DFT results

rev-vdW-DF2 run on W(OH)* on W(110) finished: shortest W(adsorbate)–W(surface) bond length = 2.51 angstrom, tungsten–oxygen bond length in the adsorbate = 1.91 angstrom, oxygen–hydrogen bond length in the adsorbate = 0.97 angstrom